K5CuSb2 (R-3m), Sn substituting for Sb, under +1.2% of biaxial strain in the (0001) plane (on the ordered crystal's own axes), 1 in 8
functional: DFT (LDA)
net spin magnetic moment per cell: 1 μB
maximum local spin moment: 0.494 μB

tungsten oxide WO3 (P-42_1m), N_O center (next to 1 W), 4.17% N doping
functional: DFT-HSE06
net spin magnetic moment per cell: 1 μB
maximum local spin moment: 0.540 μB

tetragonal PbTiO3 (P4mm), N substituting for O (1-fold site), under +0.5% of biaxial strain in the (001) plane, 8.33% N
functional: DFT-PBE
remark: doubtful
net spin magnetic moment per cell: 0.167 μB
maximum local spin moment: 0.068 μB

cesium manganese iodide CsMnI3 (P6_3/mmc), neutral V_Mn center, supercell of 30 atoms
functional: DFT-PBE
net spin magnetic moment per cell: 3.001 μB
maximum local spin moment: 4.311 μB